Compound & Functional & Remark & Refractive index at 1550 nm \\
\hline
amorphous Sb50As19S31 & r2SCAN with HSE06's shift & a learned potential made the glass & 4.368 \\